Simulation summary

* freestanding rutile-type TiO2 (P42/mnm) nanosheet with (110) faces and a thickness of 6 cation layers, unterminated 2×1 slab cell, 38 Å², 1 Si replacing Ti, dopants in the middle of the slab: one-shot HSE06 on r²SCAN+rVV10 orbitals and geometries (remark: not checked against measurements) solution energy (taking up α-cristobalite and giving off rutile TiO2) 1.412 eV per Si
* a free-standing (-111) film of 6 cation layers cut from monoclinic (P21/c) ZrO2, with 2 H2O taken up on each face, doped with 1 Si for Zr per 44 Å² cell, dopants in the outermost cation layer: PBEsol on r²SCAN+rVV10 geometries (remark: not checked against measurements; includes a lasting rearrangement of the host) Si incorporation energy with uptake of α-cristobalite SiO2 and release of monoclinic ZrO2 0.611 eV per Si